Computed values

Formula	Space group	Theory	Result
K2O14Te2U3	#2	r²SCAN shifted to the HSE06 gap	refractive index at 589 nm (at 10° from c) 1.87; refractive index at 589 nm (at 47° from a) 1.96; refractive index at 589 nm (at 35° from b) 2.00
strontium scandium oxide Sr3Sc4O9	#146	GW (G0W0 from r²SCAN)	calculated least direct gap 5.59 eV; quasiparticle weight at valence top 0.76; quasiparticle weight at conduction bottom 0.83; calculated band gap with spin-orbit coupling 5.55 eV; calculated least direct gap with spin-orbit coupling 5.59 eV